DFT results

Crystal; Space group; Case; Functional; Result; lab value
monoclinic SnPb₇Se₄Te₄; No. 6; -; hybrid DFT (HSE06); computed smallest direct gap 0.718 eV; -
AlNbO4; P21212; -; DSH; computed smallest direct gap 4.859 eV; -
foordite (SnNb₂O₆); -; +3% (001) biaxial strain; OFR2; computed smallest direct gap 2.039 eV; -
Y2TaN3O; Immm; -; MVS; computed smallest direct gap 0.802 eV; -
rhombohedral Ba₂BiI; No. 166; -; hybrid DFT (HSE06); "computed smallest direct gap 1.600 eV; shear modulus (Hill average) 11.13 GPa; Young's modulus (Hill average) 28.05 GPa; elastic constant C11 38.08 GPa; elastic constant C12 12.50 GPa; elastic constant C13 12.90 GPa"; -
monoclinic RuO₄; No. 15; at a pressure of 1.5 GPa; B1WC; computed smallest direct gap 3.539 eV; -
SbGaS2Se; Cmc21; -; DFT (r2SCAN); computed smallest direct gap 1.796 eV; -
orthorhombic Sc₂TaPO₈; No. 65; at a pressure of 6 GPa; hybrid DFT (HSE06); computed smallest direct gap 3.066 eV; -
rhombohedral NaCl; No. 160; -1.5% (112̄0) biaxial strain; mBJ; computed smallest direct gap 8.930 eV; unstrained NaCl (Fm-3m): band gap 8.97 eV
rhombohedral In₂ZrCl₆; No. 148; at the lattice parameters of In₂ZrBr₆; DSH; computed smallest direct gap 4.843 eV; -
MgCd4Se5; I-4; -; GW (G0W0@PBE); computed smallest direct gap 1.894 eV; -
monoclinic SeOI₂; No. 11; at the lattice parameters of SOI₂; HSEsol; computed smallest direct gap 1.784 eV; -